DFT results

At the DFT-r2SCAN level, the VPt2/CdZnTe2(001) metal-semiconductor junction shows an interface energy of 1.14 J/m².

According to DFT-r2SCAN, the PdCu/InGaP2(110) metal-semiconductor junction has an interface energy of -0.05 J/m².

According to DFT-r2SCAN, the Nb3Te4/silicon(001) metal-semiconductor junction has an interface energy of 0.87 J/m².

At the DFT-r2SCAN level, Zr3Cu4Si2 on GaSb(001) shows an interface energy of 0.64 J/m².

According to DFT-r2SCAN, the nickel monoboride/diamond(001) metal-semiconductor junction has an interface energy of 3.75 J/m².

At the DFT-r2SCAN level, the Zr5Ge3/aluminum nitride (0001) metal-semiconductor junction shows an interface energy of 2.13 J/m².

At the DFT-r2SCAN level, the Rh2Si/silicon(001) metal-semiconductor junction, with segregated Er shows an interface energy of -0.06 J/m².

At the DFT-r2SCAN level, the iridium ditelluride/AlGaN2(000-1) metal-semiconductor junction shows an interface energy of 2.12 J/m².